According to PBEsol+DMFT, MnSnF6 (space group Fm-3m) (remark: not the ground state) has a calculated band gap of 4.51 eV.